Si adatom on Mo(111) by optB88-vdW//rev-vdW-DF2 (remark: the same calculation in rev-vdW-DF2 missed its lab check) → ΔE$_{form}$ (ref. SiH$_{4}$(g) and H$_{2}$(g)) -1.71 eV
Ag (metallic silver) (space group Fm$\bar{3}$m, cubic), In_Ag–Rh_Ag defect pair, 4.13 Å pair in a 108-site cell, parent sites 4.11 Å apart, 4 host atoms common to both first shells by r2SCAN meta-GGA → relaxation volume difference ΔΩ$_{rel}$ (pair minus sum of isolated defects) 0.5 Å³, maximum displacement d$_{max}$ of the host atoms 0.04 Å, In Bader charge 0.48 e, nearest In–Ag separation 2.92 Å, displacement of In from the ideal lattice site 0.01 Å, Rh Bader charge -0.24 e
uncoated Cu$_{2}$O(111) substrate, ordered monolayer of the alcohol C8H18O (R-OH → RO* + H*, R = octyl, H* on a surface anion), molecular coverage 3.23 nm⁻², 1 per periodic cell by rev-vdW-DF2 (remark: a non-stoichiometric surface may be more stable; protons moved, so the layer isn't quite the equation's product; includes a rearrangement of the surface) → number of gauche dihedrals in the tail chains 0 per cell, number of adsorbate–surface bonds averaged over the molecules 1 per molecule, molecule–substrate bond length d(O–Cu) 1.95 Å
antipolar Pbca phase of Hf$_{0.5}$Zr$_{0.5}$O$_{2}$ with 6.25% Si substitution on the cation sublattice, polar-phase (001) in-plane lattice, ε$_{∥}$ = -3%, this phase in its lowest-energy epitaxial orientation, single quasirandom Hf$_{15}$Zr$_{15}$Si$_{2}$O$_{64}$ supercell by DFT-LDA (remark: not checked against measurements) → energy above the polar Pca2_1 film -32.9 meV per formula unit
F$_{2}$ on Si(100)-(2×1) bearing an OH–H pair on every dimer in the same-side (non-alternating) arrangement along the row, coverage 0.85 per nm², reacted: split into 2 × F (on Si), 1 F-F bond opened by r2SCAN+rVV10 (remark: not checked against measurements) → adsorption energy with surface reaction, referenced to the gas-phase molecule (exothermic negative) -8.18 eV
In-Zn-O in the amorphous phase (In:Zn at. ratio 1:1), Zn atom (bonded to 4 O at 1.90 to 2.03 Å), non-defective cell, melt-quench realization 2 by LAK on r2SCAN geometries (remark: such values missed their lab check; a learned potential made the glass) → nuclear quadrupole coupling constant C_Q of ⁶⁷Zn 14.9 MHz
NbP (niobium monophosphide) (space group I4$_{1}$md, tetragonal), freestanding 1.09 nm (112) film, asymmetric slab of 10 atomic layers, Nb-terminated top surface, T = 300 K, transport along [11$\bar{1}$] by r2SCAN meta-GGA (remark: not checked against measurements; magnetic here, unlike the bulk, perhaps spuriously; functionals differ widely on its moments) → ballistic Landauer conductance per width 2.99 G₀/nm, ballistic conductance per unit area 0.211 ×10¹⁵ S/m², ballistic conductance per area normalized to the bulk value 5.98, (σ/τ)/(σ/τ)_bulk at equal constant τ 3.33, G↑/(G↑ + G↓) in the ballistic limit (↑ = majority spin) 61 %
the aqueous conversion of [TiCl(OH)4(H2O)]⁻ (octahedral, singlet) to [TiCl(OH)4]⁻ (trigonal bipyramidal, singlet), balanced by liquid water by ωB97M-V/SMD//B3LYP-D4 with 12 explicit outer waters and a learned potential's vibrations (remark: not checked against measurements; unsure by about 10 kJ/mol) → standard Gibbs energy difference (products − reactants) at 25 °C 23.0 kJ/mol
1L PtSe$_{2}$ sliding on 1L HfSe$_{2}$ in parallel orientation from AbC-AbC to AbC-BcA stacking, stacking listed bottom to top, anions in uppercase, layers strained to a common in-plane lattice constant by DFT-LDA (remark: not checked against measurements) → lattice parameter 3.676 Å, change in electrostatic potential difference across the slab (vacuum above minus vacuum below) 72.1 mV, switchable 2D polarisation (half the magnitude of the change in vertical dipole per unit area) 0.319 pC/m, sliding barrier (out of AbC AbC stacking) 50.19 meV per unit cell, sliding barrier per area (out of AbC AbC stacking) 4.287 meV/Å², sliding barrier (out of AbC BcA stacking) 4.40 meV per unit cell
a single Ag adatom on Pd(100) by DFT (PBEsol) (remark: the same calculation in r2SCAN+rVV10 missed its lab check on metal adatoms) → adsorption energy referenced to the isolated gas-phase atom (negative if bound) -3.066 eV
RP-type layered perovskite Sr$_{2}$TiO$_{4}$, fully relaxed by DFT-LDA (remark: not checked against measurements) → energy relative to 1 perovskite SrTiO3 + 1 rock-salt SrO -190.1 meV per formula unit
a-HfO$_{2}$ slab with 6.7 surface OH per nm², reaction Hf(NMe2)4 → HfC8H24N4(H)* (in which the surface's O-H bond parts, with what it took from the surface in brackets; Hf(NMe2)4 = tetrakis(dimethylamido)hafnium) at a full inhibitor layer of bis(dimethylamino)dimethylsilane (bound by SiMe2(NMe2)2 + H* → SiC4H12N* + C2H7N; 1.7 per nm²), 1.19 nm² periodic slab model by HSE06-D3(BJ)//r2SCAN+rVV10 (remark: not checked against measurements; one patch of a glass that a learned potential made) → ΔE$_{TS}$ (vs. separated reactants) -0.33 eV, E$_{TS}$ − E$_{IS}$, with the adsorbed state as initial state (IS) 0.70 eV, ΔE$_{TS}$ = E$_{TS}$(with inhibitor) − E$_{TS}$(without inhibitor), best site on each surface 2.15 eV
solid C2H8GeO (SMILES CO[CH2][GeH3]), molecular crystal, space group Pna21, 8 formula units per primitive cell, hypothetical packing copied from the Si analogue by PBE0-D4//rev-vdW-DF2 (remark: the same calculation in rev-vdW-DF2 missed its lab check on differences between like compounds) → sublimation energy excluding zero-point and thermal contributions 46.0 kJ/mol, ΔH$_{subl}$ at 298 K (est., static energy less 2RT) 41.0 kJ/mol, D4 dispersion correction to the static sublimation energy 44.8 kJ/mol
electron-induced heterolysis Hf(CF$_{3}$)Cl$_{3}$ → HfCl$_{3}$⁺ + CF$_{3}$⁻ in the gas phase by PBE0-D3(BJ)//ωB97X-D3(BJ) (remark: not checked against measurements) → E$_{th}$ (thermochemical, 0 K) 9.26 eV
short-circuited Mo(110)/Hf$_{0.5}$Zr$_{0.5}$O$_{2}$(100)/Mo(110) capacitor with a tetragonal (P42/nmc) film, 8 cation planes thick, ordered alloy, clamped to the polar phase's lattice, pseudocubic indices, fourfold axis in the plane along the polar phase's long axis, bcc Mo strained to fit the film, abrupt single-domain model by r2SCAN+rVV10 (remark: not checked against measurements) → minor principal strain imposed on the electrode to fit the film (positive in tension) 0.7 %, algebraically larger principal strain of the electrode made commensurate with the film (compression negative) 2.6 %
surface reaction CH$_{3}$NHC_ads → CH$_{3}$NC_ads + H_ads on single-crystal Ir(111) by harmonic transition-state theory on rev-vdW-DF2 (remark: this method missed its lab check on barriers) → log10 of the forward rate constant in s⁻¹ at 200 °C 0.2, log10 of the forward rate constant in s⁻¹ at 300 °C 2.2, log10 of the forward rate constant in s⁻¹ at 400 °C 3.7, log10 k$_{b}$ (s⁻¹ per site, unit coverages) at 300 °C 3.7